DFT results

When the initial uptake of Mo(CO)6 after the inhibitor benzotriazole (100 Pa; a full layer wherever it stays) on bare Mo(110) versus amorphous Si$_3$N$_4$ with surface densities of 4.3 nm⁻² NH$_2$ and 4.3 nm⁻² NH (precursor at 10 Pa) is calculated with transition-state theory on optB88-vdW//r2SCAN+rVV10 (no better than guessing on published processes) (remark: r2SCAN+rVV10 missed its lab check on sticking probabilities; first steps on ideal surfaces, not a film's selectivity; one patch of a glass that a learned potential made; the slab has a lower form; this approach missed its lab check on selectivity; uptake on Mo(110) is rough), the log10 uptake rate on Mo(110) minus log10 uptake rate on Si$_3$N$_4$ at 150 °C is 16.1.